Crystal  Space group  Case  Method  Result
Al<sub>4</sub>CoCu<sub>2</sub>(11-20) slab  R-3m  5.5 Å thick  GGA-PBEsol  net magnetization 0.1 Bohr magnetons per atom
CaPt<sub>2</sub>ScTi(1 0 0) slab  I-4m2  6.6 Å thick  r²SCAN  vacuum work function 3.6 eV